AlOTi₃ in Cmcm, no. 63
functional: hybrid DFT (HSE06)
electronic DOS in a window of about ±0.2 eV centered on the Fermi energy: 0.394 states/eV per atom

NaAg2Bi3ZrS8 in C2/m
functional: B1WC
remark: doubtful: it includes the strain energy of another functional's geometry
alloy formation enthalpy from the R-3m parent compounds Ag₃Bi₃ZrS₈ and Na₃Bi₃ZrS₈: 6.034 meV atom⁻¹